Calculated properties

| Formula | Case | Functional | Result |
|---|---|---|---|
| activated complex in the gas-phase protolytic reaction between InCl3 and HCOOH that yields In(HCOO)Cl2 and HCl | reaction path with spin multiplicity 1 | ωB97X-D3(BJ) | incipient H–Cl bond distance 1.31 Å; BO_Mayer(H–Cl) of the forming bond 0.89 |
| activated complex in the gas-phase protolytic reaction between SiHCl3 and HI that yields SiHCl2I and HCl | reaction path with spin multiplicity 1 | ωB97X-D3(BJ) | incipient H–Cl bond distance 1.40 Å; BO_Mayer(H–Cl) of the forming bond 0.68 |
| the transition state of the gas-phase reaction MoOCl4 + Si(NH2)(OSiH3)3 → MoO(NHSi(OSiH3)3)Cl3 + HCl | singlet path; second reactant: a molecular model of an amino group on oxide; surface modeled: silicon oxynitride | ωB97X-D3(BJ) | incipient H–Cl bond distance 1.43 Å; BO_Mayer(H–Cl) of the forming bond 0.69 |
| reactant-side complex (gas-phase protolysis, SnCl4 + N2H4 → Sn(NH2NH)Cl3 + HCl) | spin-zero state | ωB97X-D3(BJ) | distance between the H and Cl atoms that become bonded in the reaction 2.67 Å; bond order (Mayer) of the H–Cl bond formed on going from reactants to products 0.04 |
| reactant complex of the gas-phase reaction HfCpCl3 + Si(OH)(CH3)(OSiH3)2 → Hf(OSi(CH3)(OSiH3)2)CpCl2 + HCl | singlet; second reactant: a molecular model of a silanol beside a methyl; surface modeled: a low-k organosilicate | ωB97X-D3(BJ) | distance between the H and Cl atoms that become bonded in the reaction 2.27 Å; bond order (Mayer) of the H–Cl bond formed on going from reactants to products 0.08 |
| gas-phase silylation TS for IrCl3 + SiH4 → Ir(SiH3)Cl2 + HCl | step 1 of 2 along the triplet reaction coordinate | ωB97X-D3(BJ) | distance between the H and Cl atoms that become bonded in the reaction 2.54 Å; bond order (Mayer) of the H–Cl bond formed on going from reactants to products 0.00 |